{"compound": "BaMgO2", "space_group": "P4/mmm, #123", "method": "r²SCAN+D3(BJ)", "calculated E_g [eV]": 0.77}